Computed values

DFT (PBEsol) run on fct CoPt, Be-for-Co substitution, on 1 of 16 sublattice sites finished: a-axis lattice constant = 2.661 Å, length of lattice vector c = 3.642 Å, doped-site bond distance d_avg, averaged over the 12 nearest neighbours = 2.630 Å, ΔV/V (per-atom volumes) = -0.469 %
r2SCAN meta-GGA run on TaMn2Ga [P4/mmm], V substituting for Ta, 1 in 8 (remark: doubtful) finished: a-axis lattice constant = 4.047 Å, length of lattice vector c = 3.344 Å, doped-site bond distance d_avg, averaged over the 14 nearest neighbours = 2.779 Å, ΔV/V (per-atom volumes) = -0.224 %
r2SCAN+D3(BJ) run on V₈O₁₉N [#1] finished: a-axis lattice constant = 7.452 Å, b = 7.483 Å, length of lattice vector c = 7.538 Å
r2SCAN meta-GGA run on CaWO₄ [#15], Mo-for-W substitution, on 1 of 4 sublattice sites finished: a-axis lattice constant = 7.424 Å, b = 11.37 Å, length of lattice vector c = 5.250 Å, doped-site bond distance d_avg, averaged over the 4 nearest neighbours = 1.781 Å, ΔV/V (per-atom volumes) = -0.142 %
r2SCAN meta-GGA run on Co₂FeSi [#225], Sb-for-Co substitution, on 1 of 16 sublattice sites finished: a-axis lattice constant = 5.679 Å, doped-site bond distance d_avg, averaged over the 8 nearest neighbours = 2.611 Å, ΔV/V (per-atom volumes) = 4.294 %
r2SCAN meta-GGA run on Mn₃Co [#194] finished: a-axis lattice constant = 4.918 Å, length of lattice vector c = 3.907 Å
r2SCAN meta-GGA run on Y₄CNSe₂ [#10], B-for-N substitution, on 1 of 4 sublattice sites finished: a-axis lattice constant = 6.496 Å, b = 3.750 Å, length of lattice vector c = 6.880 Å, doped-site bond distance d_avg, averaged over the 6 nearest neighbours = 2.579 Å, ΔV/V (per-atom volumes) = 2.052 %
r2SCAN meta-GGA run on Sr₂PdNiAs₄ [#6] finished: a-axis lattice constant = 4.498 Å, b = 4.482 Å, length of lattice vector c = 8.665 Å
r2SCAN meta-GGA run on In3Ga5N4As4 [P3m1], Zn substituting for Ga (site 2 of 5), 20% Zn finished: a-axis lattice constant = 3.654 Å, length of lattice vector c = 25.28 Å, doped-site bond distance d_avg, averaged over the 3 nearest neighbours = 2.153 Å, ΔV/V (per-atom volumes) = -0.697 %
r2SCAN meta-GGA run on YCo3Cu2 [P6/mmm], Ir substituting for Co, 1 in 18 finished: a-axis lattice constant = 4.869 Å, length of lattice vector c = 4.135 Å, doped-site bond distance d_avg, averaged over the 8 nearest neighbours = 2.536 Å, ΔV/V (per-atom volumes) = 1.050 %
r2SCAN meta-GGA run on Mg₄ZrNb₃N₈ [#166] finished: a-axis lattice constant = 6.187 Å, length of lattice vector c = 15.45 Å
r2SCAN meta-GGA run on SrLu₂O₄ [#63] finished: a-axis lattice constant = 3.295 Å, b = 10.90 Å, length of lattice vector c = 10.97 Å
r2SCAN meta-GGA run on Sc₃Te₂S₂ [#2] finished: a-axis lattice constant = 3.809 Å, b = 6.617 Å, length of lattice vector c = 6.982 Å
r2SCAN meta-GGA run on YAgTe₂O₈ [#82], Se-for-Te substitution (site 1 of 2), on 1 of 8 sublattice sites finished: a-axis lattice constant = 5.249 Å, length of lattice vector c = 11.41 Å, doped-site bond distance d_avg, averaged over the 4 nearest neighbours = 1.663 Å, ΔV/V (per-atom volumes) = -0.545 %
r2SCAN meta-GGA run on purple plague (AuAl2) [Fm-3m], Nb substituting for Al, 1 in 16 finished: a-axis lattice constant = 6.035 Å, doped-site bond distance d_avg, averaged over the 4 nearest neighbours = 2.632 Å, ΔV/V (per-atom volumes) = 1.213 %
rVV10 run on InS₂ [#12] finished: a-axis lattice constant = 7.104 Å, b = 3.821 Å, length of lattice vector c = 10.46 Å, density ρ = 4.213 g/cm3, mean nearest-neighbour (NN) spacing = 2.406 Å, average S nearest-neighbor distance = 2.327 Å